crystal	space group	system	method	cell volume per atom [A^3/atom]
WMo5N6	C2/m, #12	uniaxial strain ∥ [010]: -2%	DFT (PBEsol)	9.7